[LDA] NbWMoReS8 (space group Pmm2) (remark: doubtful: it includes the strain energy of another functional's geometry): energy of mixing from W2MoReS8 and Nb2MoReS8 in the Pmm2 structure = -13.64 meV/atom